We ran HSE06 on a Zn atom occupying a Ga lattice site in Ga2AgNb (P4/mmm) (sublattice concentration 1/16) and found that its substitutional energy is 0.2 eV.
We ran r2SCAN on Mn substituting for Co in CoAl5 (I4/mcm) (1 in 4) (remark: doubtful) and found that its substitutional energy is 1.1 eV.
We ran PBEsol on W substituting for Pt in Ti3Pt (Pm-3n) (1 in 8) and found that its substitutional energy is 3.0 eV.
We ran TM on a Cu atom occupying a Ge lattice site (4-fold site) in Ge3N4 (I41/amd) (sublattice concentration 1/12) (remark: doubtful: it includes the strain energy of another functional's geometry) and found that its substitutional energy is 4.6 eV.
When a Ti atom occupying an In lattice site (site 1 of 2) in InScYN3 (C2) (sublattice concentration 1/6) is calculated with OFR2 (remark: doubtful: it includes the strain energy of another functional's geometry), the substitutional energy is -3.1 eV.
When Mg substituting for Sn in AuInSn (P42/mmc) (1 in 8) is calculated with r2SCAN+SOC (remark: doubtful), the substitutional energy is -1.1 eV.
When a Sn atom occupying an Al lattice site in Al2NiSr (Cmcm) (sublattice concentration 1/16) is calculated with rev-vdW-DF2 (remark: doubtful: it includes the strain energy of another functional's geometry), the substitutional energy is 0.2 eV.
When a Mn atom occupying a Ru lattice site in RuMg2H4 (Cmcm) (sublattice concentration 1/8) is calculated with SCAN+rVV10 (remark: doubtful: it includes the strain energy of another functional's geometry), the substitutional energy is 1.7 eV.
When Nb substituting for Si in Ti3C2Si (P63/mmc) (1 in 8) is calculated with SG4 (remark: doubtful: it includes the strain energy of another functional's geometry), the substitutional energy is 2.4 eV.
When an In atom occupying a Ge lattice site in Ti5Ge3 (P-31m) (sublattice concentration 1/18) is calculated with BEEF-vdW, the substitutional energy is 2.0 eV.
We ran SOGGA on a C atom occupying an In lattice site (site 2 of 2) in In2Te5 (P1) (sublattice concentration 1/8) (remark: doubtful: it includes the strain energy of another functional's geometry) and found that its substitutional energy is 4.5 eV.
When an Y atom occupying a Hf lattice site in HfScP2 (I41/amd) (sublattice concentration 1/8) is calculated with HSE06, the substitutional energy is -0.8 eV.
When an Ag atom occupying a Mg lattice site in AuSc2Mg (P4/mmm) (sublattice concentration 1/8) is calculated with PET-OMat-S (machine-learned potential), the substitutional energy is -0.5 eV.
We ran PBEsol on a Sn atom occupying a Ti lattice site (site 2 of 3) in Ga2TaTi3N2 (P3m1) (sublattice concentration 1/12) and found that its substitutional energy is 4.4 eV.
When a Lu atom occupying a Ti lattice site in ilmenite-type TiNiO3 (sublattice concentration 1/8) is calculated with r2SCAN+rVV10 (remark: not the ground state), the substitutional energy is 1.4 eV.
When a Sn atom occupying a Si lattice site (site 3 of 3) in 5H-AlCaSi (sublattice concentration 1/20) is calculated with r2SCAN+SOC (remark: doubtful: it includes the strain energy of another functional's geometry), the substitutional energy is 0.2 eV.
When a Ge atom occupying an Al lattice site in AlCd2AgS4 (I-42m) (sublattice concentration 1/4) is calculated with SevenNet-0 (machine-learned potential), the substitutional energy is 2.1 eV.
When a Ni atom occupying a Zn lattice site (site 1 of 3) in ordered Mg1.5Zn1.5La (R3m) (sublattice concentration 1/12) is calculated with PET-OMat-S (machine-learned potential), the substitutional energy is 0.5 eV.
When an As atom occupying a Te lattice site (next to 2 Cd and 2 Zn) in ordered Cd0.25Zn0.75Se0.5Te0.5 (Amm2) (sublattice concentration 1/8) is calculated with r2SCAN+D3(BJ) (remark: doubtful: it includes the strain energy of another functional's geometry), the substitutional energy is 1.2 eV.
When a Ga atom occupying a Si lattice site (6-fold site) in MoTi2C2Si (P3m1) (sublattice concentration 1/8) is calculated with SevenNet-l3i5 (machine-learned potential), the substitutional energy is 0.1 eV.
We ran LDA on a Mg atom occupying a Ga lattice site (site 1 of 2) in GaB2P3 (P3m1) (sublattice concentration 1/8) (remark: doubtful: it includes the strain energy of another functional's geometry) and found that its substitutional energy is -0.4 eV.
We ran PBEsol on As substituting for Bi (site 1 of 2) in Ba2Bi2O7 (Imma) (1 in 8) and found that its substitutional energy is -0.8 eV.
When a Pb atom occupying an In lattice site (next to 2 Ir) in In4IrSr (Pmma) (sublattice concentration 1/16) is calculated with optB88-vdW (remark: doubtful: it includes the strain energy of another functional's geometry), the substitutional energy is 0.8 eV.
We ran PET-OMat-S (machine-learned potential) on a Ni atom occupying an Ag lattice site (next to 4 Ag and 8 Au) in Ag3Au2 (I4/mmm) (sublattice concentration 1/15) and found that its substitutional energy is 0.6 eV.
When a Ti atom occupying a vanadium lattice site in Mo2VS4 (P-1) (sublattice concentration 1/4) is calculated with r2SCAN (remark: doubtful: it includes the strain energy of another functional's geometry), the substitutional energy is -0.8 eV.
We ran LDA on Pb substituting for Ru in Ru2Al3 (I4/mmm) (1 in 18) (remark: doubtful: it includes the strain energy of another functional's geometry) and found that its substitutional energy is 3.3 eV.
We ran PBEsol on a Pb atom occupying a Ga lattice site (site 2 of 3) in Ga4Au3PdY2 (C222) (sublattice concentration 1/12) and found that its substitutional energy is 1.2 eV.
We ran r2SCAN+D3(BJ) on In substituting for Zn in Ba2ZnNAs (P21/m) (1 in 8) (remark: doubtful: it includes the strain energy of another functional's geometry) and found that its substitutional energy is 0.9 eV.
When a Pt atom occupying a Pd lattice site (site 1 of 2) in alpha-Pd3Nb (sublattice concentration 1/27) is calculated with PBEsol, the substitutional energy is -0.4 eV.
When a Nb atom occupying a Ti lattice site in Al3Ti (C2/m) (sublattice concentration 1/9) is calculated with r2SCAN+SOC, the substitutional energy is 0.1 eV.
We ran r2SCAN on In substituting for Zn in MgSc4ZnO8 (R3m) (1 in 4) and found that its substitutional energy is 1.7 eV.
When Ge substituting for Al (4-fold site) in Ca2Al2O5 (Ima2) (1 in 8) is calculated with HSE06, the substitutional energy is 5.4 eV.